Calculated properties

Compound; Symmetry; Theory; Result
AlO3Sc; No. 194; LDA; "lowest Γ-point phonon frequency excluding acoustic modes (imaginary reported as negative) 136.2 cm^-1; average high-frequency dielectric constant 4.085; isotropically averaged refractive index n(λ → ∞) 2.021; birefringence Δn (n_e − n_o) -0.085"
CoSi2V; No. 123; PET-OMat-S (machine-learned potential); lowest Γ-point phonon frequency excluding acoustic modes (imaginary reported as negative) 134.4 cm^-1